DFT results

- NaCl-type Al0.75Sc0.25N with hafnium substituting for 2.08% of the cations and carbon for 2.08% of the anions, stress-free, one quasi-random Al35Sc12HfCN47 cell: PBEsol (remark: not checked against measurements) lattice constant a 4.189 angstrom
- Sb_2O≡Ga• centre near the interface of Al2O3 on Ga-terminated GaSb(001), 0.2 Å into the GaSb from interface 1, the upper cation-terminated (001) face of GaSb against Al2O3, total charge 0, reaction: Ga• + HF → Ga-F + H: HISS (remark: one path at one site in one model; the released atom ends up bonded, not free; an end point may not be fully relaxed; the path dips below its start; the reactants have a lower arrangement; not checked against measurements) energy of the reaction-path starting point relative to the neutral dangling bond and HF at infinite separation 0.00 eV
- (-111) facet of monoclinic HfO2 with an added HCl loading of 0.8 per nm² on the formerly bare surface, recoil ejection of HfCl from the surface, kick along the outward normal to the group HfCl as a whole with ligands that it shared with its neighbours, which has 6 Hf-O and 2 Cl-Hf bonds to the surface and whose Hf lies 1.82 Å below the highest atom, 1.31 nm² cell at 0 K, one trajectory after a recoil of 22.91 eV, the departing fragment being the kicked atoms with any ligands that hung on them, less any that have broken away: r2SCAN molecular dynamics peak retarding force on the leaving fragment 6.80 eV/Å, Δz at F_max for the departing fragment 0.78 angstrom
- a-In–Ga–Zn–O with cation ratio In:Ga:Zn = 10:1:1, O atom (bonded to 3 In and 1 Ga at 1.90 to 2.46 Å), defect-free, quenched sample 7: r2SCAN (remark: such values missed their lab check; a learned potential made the glass) ¹⁷O NMR quadrupolar coupling parameter C_Q 3.13 MHz, quadrupole asymmetry parameter η 0.37
- an adatom of Si on free-standing monolayer 1T-HfS2: r2SCAN+rVV10 with spin–orbit coupling (remark: such values missed their lab check) acceptor level (0/-1) above E_v 2.20 eV, acceptor level (0/-1) below E_c -0.64 eV, position of the 0/-1 defect transition level relative to E_vac -4.44 eV
- amorphous Ga-Zn-O with Ga:Zn = 5:1, Ga atom (bonded to 5 O; 3.76 Å from the defect) at an O vacancy (charge +2; the missing O was bonded to 2 Ga and 1 Zn; nearest metals Ga at 1.6 Å, Ga at 2.4 Å, Zn at 2.8 Å, Ga at 3.4 Å and Ga at 3.6 Å): r2SCAN (remark: such values missed their lab check; a learned potential made the glass; the sign means little, as η is near 1) nuclear quadrupole coupling constant C_Q of ⁷¹Ga -13.7 MHz, quadrupole asymmetry parameter η 0.97
- ordered Hf0.5Zr0.5O2 (Pc, #7), Hf-site W complexed with a Hf-site vacancy, polar orthorhombic phase, Hf and Zr in alternate (001) planes, charge -3, spin 1/2, about C1 symmetry, nucleus: Hf with 7 O at 2.07 to 2.21 Å, 3.75 Å from the atom with the most spin: r2SCAN on HSE06 geometries (remark: hardly checked against measurements for such a metal; the isotropic part lacks core polarization) ¹⁷⁷Hf isotropic hyperfine parameter a_iso 2.62 MHz, axial part (A∥ − A_iso)/2 of the ¹⁷⁷Hf hyperfine tensor 0.27 MHz
- alpha-quartz SiO2 (P3221), Al on Si's site next to S on O's site, charge 0, spin 1/2, about C1 symmetry, nucleus: O with 1 Si at 1.59 Å and 1 Al at 1.69 Å, 3.01 Å from the atom with the most spin: PBEsol on HSE06 geometries isotropic hyperfine interaction with the oxygen-17 nucleus -0.24 MHz, axial component of the ¹⁷O hyperfine tensor, (A∥ − A_iso)/2 -4.77 MHz, oxygen-17 quadrupole coupling constant (QCC) -3.55 MHz, spin density integrated over the atom's Voronoi cell 0.029 electrons
- clean Cu(111), reaction C5H5* + H* → CpH (ligand's removal by adsorbed hydrogen; following CpH → C5H5* + H*), 0.88 nm² cell: r2SCAN+rVV10 (remark: not checked against measurements) net reaction energy to the desorbed, separated products 1.49 eV, energy change of reaction up to the adsorbed products 0.56 eV, energy cost of desorbing the gaseous product from the surface 0.93 eV
- CH3CH2CH2CH2(ads) on HfSi(210) (Si-term., b < c < a): optB88-vdW//rev-vdW-DF2 (remark: the same calculation in rev-vdW-DF2 missed its lab check) reaction energy of formation from gaseous CH4 and gaseous H2 2.13 eV
- (110)-oriented silicon with hydrogen surface termination outside the reaction site, band of the bend of SiH bonded to three Si (2 modes per cell) beside the reacting site before the step Si2H6(g) → SiH3* + SiH3* (at two bonded surface atoms (bare Si and bare Ge)), 1.3 nm² cell: PBEsol intensity-weighted mean harmonic frequency 590 cm⁻¹
- amorphous In-Ga-Zn oxide (In:Ga:Zn = 3:2:1), In atom (bonded to 5 O; 3.73 Å from the defect) at an O vacancy holding one H (charge +1; as H on metal; the missing O was bonded to 2 In, 1 Ga and 1 Zn; nearest metals Ga at 1.9 Å, Zn at 2.1 Å, In at 2.3 Å, In at 2.7 Å and In at 3.2 Å): LAK on r2SCAN geometries (remark: such values missed their lab check, which had only other elements; a learned potential made the glass) nuclear quadrupole interaction constant C_Q(¹¹⁵In) 256 MHz